Calculated properties

In experiments on NaPb3 (Pm-3m), the band gap is 0 eV (cubic, a metal, no gap).
Task: estimate the SCAN result for NaPb3 (space group Pm-3m).
Answer: calculated bandgap energy 0.00 eV